First-principles data

r2SCAN + harmonic transition-state theory run on threefold-coordinated Si atom with one dangling bond and three O neighbours, near the interface between SiO2 and Si0.75Ge0.25(001) strained to the Si lattice, 3.6 Å into the amorphous SiO2 from interface 2, total charge 0, reaction: Si• + NH3 → Si-NH2 + H (remark: one path at one site in one model; the bonds that change differ from those named; an end point may not be fully relaxed; the products have a lower arrangement; only H's modes are counted; no tunnelling; not checked against measurements) finished: deuterium kinetic isotope effect (k_H/k_D) for the backward reaction at 125 °C = 1.2, deuterium kinetic isotope effect (k_H/k_D) for the backward reaction at 400 °C = 1.3
r2SCAN + harmonic transition-state theory run on a Si dangling bond (backed by three Si) near the interface of SiO2 on Si(001) (model 3), 0.8 Å into the Si from interface 2, total charge 0, reaction: Si• + HF → Si-F + H (remark: one path at one site in one model; the released atom ends up bonded, not free; the products have a lower arrangement; only H's modes are counted; no tunnelling; not checked against measurements) finished: deuterium kinetic isotope effect (k_H/k_D) for the backward reaction at 125 °C = 2.0, deuterium kinetic isotope effect (k_H/k_D) for the backward reaction at 400 °C = 1.6
r2SCAN + harmonic transition-state theory run on regular Si-O bond adjacent to the SiO2/4H-SiC(11-20) interface, 0.2 Å into the 4H-SiC from interface 1, total charge 0, reaction: Si-O + H2O → Si-OH + H-O (remark: one path at one site in one model; may include a change elsewhere in the stack; the products have a lower arrangement; only H's modes are counted, with one too many at the saddle; no tunnelling; not checked against measurements) finished: deuterium kinetic isotope effect (k_H/k_D) for the backward reaction at 125 °C = 1.0, deuterium kinetic isotope effect (k_H/k_D) for the backward reaction at 400 °C = 1.0
r2SCAN + harmonic transition-state theory run on vacant O site near the interface between SiO2 and relaxed Si0.25Ge0.75(001), 0.1 Å into the Si0.25Ge0.75 from interface 1, total charge 0, reaction: Si-Si + HF → Si-F + H-Si (remark: one path at one site in one model; an end point may not be fully relaxed; the path dips below its end; only H's modes are counted; no tunnelling; not checked against measurements) finished: deuterium kinetic isotope effect (k_H/k_D) for the backward reaction at 125 °C = 2.3, deuterium kinetic isotope effect (k_H/k_D) for the backward reaction at 400 °C = 1.8